Formula & Symmetry & System & Functional & c-axis lattice thermal conductivity at room temperature from the Boltzmann transport equation with r2SCAN [W m-1 K-1] \\
\hline
YAlTeO$_6$ & P312, No. 149 & temperature: 300 & r2SCAN & 10.96 \\
KNbO$_2$ & P6$_3$/mmc, No. 194 & temperature: 300 & r2SCAN & 9.93 \\